Computed values

rhombohedral Ba$_2$Pt$_3$Sb$_3$Sr in R32 by LDA+SOC (remark: doubtful: it includes the strain energy of another functional's geometry) → ΔE$_{mix}$ vs. P$\bar{6}$m2 BaPtSb and P$\bar{6}$m2 SrPtSb 10.24 meV atom⁻¹